Computed values

compound, case, theory, "Δμ⊥ per cell (initial surface → TS, outward positive) [e Å]", Hirshfeld (stockholder) charge of the reacting germanium atom in the activated complex [e], Hirshfeld (stockholder) charge of the reacting silicon atom in the activated complex [e], Hirshfeld (stockholder) charge of the reacting fluorine atom in the activated complex [e], Hirshfeld (stockholder) charge of the reacting hydrogen atom in the activated complex [e], change in outward dipole moment per cell from the initial surface to the adsorbed products [e Å]
"Si(100)-(2×1), with one F on each dimer atom", "etch step (*Ge)2(*SiF)SiF + HF(g) → (*Ge)(*SiF)SiF2 + *GeH (HF breaking the Si-Ge back bond; Ge in place of two of the site's Si neighbours), 1.18 nm² cell", r²SCAN+rVV10, 0.08, -0.07, 0.26, -0.05, 0.11, -0.03